1. bcc W(110)/melt-quenched WO2/bcc W(110) junction with a WO2 thickness of about 7 Å, 3 small samples computed, value for the lowest in energy, bottom layer written first and top layer last, close-packed atomic rows parallel: r²SCAN + Landauer transport (remark: this method missed its lab check on sharp joins of pure metals; a learned potential made the glass; the film has reacted with the leads) specific resistance of one spin channel alone (spin up) 35.0 fΩ m², specific resistance of one spin channel alone (spin down) 16.9 fΩ m²
2. IGZO in P2/m, tin–lithium complex (Sn(Ga)–Li(Zn)), cation-ordered structure, lowest-energy configuration for each charge state: HSE (remark: the pair may not be bound; the supercell may bias an open shell's anisotropy; not checked against measurements) slope of the formation energy with tensile biaxial strain in the (001) plane (charge +2, Fermi level at the valence band top) 70 meV/%, slope of the formation energy with tensile strain under uniaxial stress along [100] (charge +2, Fermi level at the valence band top) 2 meV/%
3. gaseous TiCl3(NH2), name: amidotrichlorotitanium: r²SCAN-D4//ωB97X-D3(BJ) (remark: not checked against measurements) vertical ionization energy 10.07 eV, adiabatic ionization energy 9.63 eV, vertical electron affinity 1.33 eV, adiabatic electron affinity 1.86 eV, anion vertical detachment energy 2.21 eV
4. wurtzite-type AlN with strontium substituted on 4.17% and germanium on 4.17% of the cation sites, fully relaxed, single Al44Sr2Ge2N48 SQS: r²SCAN+rVV10 effective coordination number of Al 4.0, mean bond length of Al 1.896 Å, effective coordination number of Sr 4.0, mean bond length of Sr 2.336 Å, effective coordination number of Ge 4.0, mean bond length of Ge 1.877 Å
5. single Cu atom on freestanding 1H-MoTe2 monolayer with an Te divacancy formed by removing the top and bottom Te atoms of one column, as adsorbed, periodic sheet model with 61 atoms: r²SCAN+rVV10 highest filled level relative to the vacuum (on the atom's side) -4.59 eV, lowest empty level relative to the vacuum (on the atom's side) -4.00 eV
6. monoclinic Ga2O3 (β phase, C2/m) with a substitutional Ge density of 9.5×10²⁰/cm³ (2.5% of the Ga lattice sites), periodic supercell, dopant charge state q = 0, site next to 4 O, undoped r2SCAN cell parameters, site point group m, SOC not included: TASK on r²SCAN geometries (remark: the same calculation in HSE06 missed its lab check; another form is close in energy, and other methods may prefer it) calculated change in the band gap on doping (between the host-like band edges) -0.106 eV
7. isolated neutral F–Na atom pair, lowest-lying state found, measured from the free-atom dissociation limit: scalar-relativistic MP2 (remark: not checked against measurements; less sure, as one determinant describes the pair poorly) interaction energy (0.125 Å apart) 5308.7 eV
8. zinc-blende boron nitride, fluorine at an interstitial site (F(i)): DD-RSH-CAM (remark: a lower state may be missing; this method missed its lab check) transition level above valence band (+1/0) 3.25 eV, transition level below conduction band (+1/0) 3.29 eV, transition level above valence band (0/-1) 4.37 eV, transition level below conduction band (0/-1) 2.17 eV
9. H2O on clean Ge(100)-p(2×2) with buckled dimers, molecular adsorbate, areal density 0.78 nm⁻²: r²SCAN+rVV10 (remark: this method missed its lab check) adsorption energy (negative if bound) -0.65 eV
10. β-Si3N4(0001) with 6.0 NH2 and 6.0 NH per nm², Cl atom (in Cl3H3MoN2; bonded to Mo; one of 3 alike) of the adsorbed product of the step N-MoCl4* + N2H4 → N-MoCl3(NHNH2)* + HCl (earlier: MoCl5 binds at N-H and loses Cl as HCl), coverage 0.67 per nm²: r²SCAN ΔSCF on r²SCAN+rVV10 geometries (remark: its lab check passed, but had no case like this; the product may have lower forms) core-level Cl 2p3/2 binding energy (from the vacuum level of the adsorbate-free surface, calibrated to one measured line) 201.91 eV
11. electron-induced dipolar dissociation of gaseous SiClBr2I into Cl⁻ and SiBr2I⁺: B2GP-PLYP-D3(BJ)//ωB97X-D3(BJ) (remark: not checked against measurements) thermochemical threshold energy at 0 K 8.26 eV
12. 2×1-reconstructed Si(100) surface with each dimer atom capped by a single hydrogen atom, reaction Si-H* + Si2Cl6 → Si-Cl* + SiH(SiCl3)Cl2 (ligand's swap with surface hydrogen; SiCl3 = trichlorosilyl), 1.18 nm² supercell: HSE06-D3(BJ)//r²SCAN+rVV10 (remark: not checked against measurements) activation barrier (from the adsorbed state) 1.52 eV, transition-state energy (relative to the separated reactants) 0.82 eV, reverse barrier (from the adsorbed products) 1.40 eV, overall barrier (largest rise from any state to a later one, desorption included) 1.52 eV
13. polar orthorhombic (Pca21) ZrO2 with Ti on 12.5% of the cation sites, (001) film at 0% biaxial strain, one quasi-random Zr28Ti4O64 cell, single domain, axis 1 the long one and 3 along the polarization as counted from fluorite: r²SCAN (remark: not checked against measurements) piezoelectric constant d33,f of a clamped film (along its normal) -6.45 pm/V
14. gaseous InCl3(NH3): PBE0-D3(BJ) dipole moment 5.83 D, HOMO energy -8.74 eV, calculated HOMO-LUMO gap 6.93 eV, zero-point energy 109.9 kJ/mol, standard entropy at 298 K 397 J/(mol K), harmonic wavenumber of the strongest infrared band 1205 cm-1
15. polar orthorhombic HfO2 with Ti substituting for 12.5% of the cations, σ = 0, Hf28Ti4O64 SQS (one configuration), monodomain, direction 1 = longest axis, direction 3 = +P defined from the fluorite structure: GGA-PBEsol (remark: not checked against measurements; functionals disagree widely) piezoelectric constant d33 -2.4 pm/V, piezoelectric constant d33,f of a clamped film (along c) -4.78 pm/V
16. carbon in Fd-3m, chlorine at an interstitial site (Cl(i)): HSE (remark: a lower state may be missing; this method missed its lab check) highest stable charge 1 e, lowest stable charge -1 e
17. the reaction SiCl4* → SiCl3* + Cl* on Si-terminated tetragonal MoSi2(112) precovered with 3.2 CH per nm², 1.24 nm² cell: optB88-vdW//rev-vdW-DF2 (remark: not checked against measurements) reaction energy (each species adsorbed separately) -1.86 eV
18. a-TiO2 (4.1 OH/nm²), tricarbonyl(trimethylenemethane)ruthenium adsorbed on a full inhibitor layer of ethanol (bound by EtOH + OH* → C2H5O* + H2O; 4.1 per nm²), less one molecule per cell,, 1.46 nm² supercell: transition-state theory on HSE06-D3(BJ)//r²SCAN+rVV10 (remark: not checked against measurements; one patch of a glass that a learned potential made; with estimated vibrations) Arrhenius activation energy of molecular desorption (250 °C) 0.63 eV, log10 of the rate constant of molecular desorption in s⁻¹ (150 °C) 10.0, log10 of the rate constant of molecular desorption in s⁻¹ (250 °C) 11.4, log10 of the rate constant of molecular desorption in s⁻¹ (350 °C) 12.4
19. Ge–O bond rupture in GeH3-OH on reaction with HCl in aqueous medium, extra explicit H2O: 3, etchant: 1 mol/L, preassociated, mechanism: associative: PBE0-D3(BJ)/SMD//B3LYP-D4 (remark: this method missed its lab check; no saddle was found, so a constrained structure stands in for it) Gibbs energy of the second transition state relative to the separated reactants (Ge-O breaks, 25 °C) 3.1 kJ/mol
20. tungsten in Im-3m, hop of a single Mn impurity into an adjacent W vacancy, 2.74 Å hop along (0.5, 0.5, 0.5) in fractional coordinates: GGA-PBEsol (remark: not checked against measurements) energy barrier 1.09 eV
21. aqueous cleavage of the Si-P bond of SiH2(OH)-PH2 (a cluster model of phosphorus-doped silicon) by OH⁻, 3 additional explicit water molecules, 1 M etchant, associative mechanism: ωB97M-V/SMD//B3LYP-D4 (remark: this method missed its lab check) Gibbs energy of the product complex relative to the separated reactants (25 °C) -78.4 kJ/mol
22. amorphous In-Zn oxide (In:Zn = 5:1), O atom (bonded to 3 In and 1 Zn; 2.82 Å from the defect) at an O vacancy holding two H (charge +2; as one H on metal and a hydroxyl; the missing O was bonded to 3 In; nearest metals In at 2.1 Å, In at 2.1 Å, In at 2.3 Å, In at 3.4 Å and In at 3.6 Å): r²SCAN (remark: not checked against measurements; a learned potential made the glass; includes a lasting rearrangement of the glass; without the cell's charged background, about 0.2 eV higher per unit of positive charge; with the core hole its sign may differ) initial-state O 1s binding-energy shift (relative to its element's mean in the defect-free film) 0.10 eV, initial-state O 1s binding-energy shift (relative to the same atom without the defect) 0.13 eV
23. gaseous C2F2, name: difluoroacetylene: r²SCAN-D4//ωB97X-D3(BJ) (remark: this method's mean absolute error is over its lab check's limit) vertical ionization energy 10.99 eV, adiabatic electron affinity 0.86 eV
24. cubic boron arsenide in F-43m, tantalum at an interstitial site (Ta(i)), defect charge +1, carrier-phonon scattering not included: HSE06 (partly with r²SCAN force constants) + T-matrix and Boltzmann transport (remark: the same calculation in r2SCAN missed its lab check on dopants that give free carriers; from a small supercell, whose images affect the defect strongly) threshold defect concentration (lowering the lattice thermal conductivity at 300 K by 10%) 1.8e+17 cm⁻³, threshold defect concentration (lowering the lattice thermal conductivity at 300 K by 50%) 1.7e+18 cm⁻³